Cs4Li2PBi (Amm2, #38); DFT (r2SCAN); electron effective mass: 0.21 electron masses
CIN (Pmmn); PBEsol+D3(BJ); electron effective mass: 1.30 electron masses